Computed values

With DFT-r2SCAN, we obtain for intermetallic Y2Pd5Cu2Zn (space group P4/mbm) an interband ε2 (3 eV) of 10 and an interband ε2 (5 eV) of 7.1.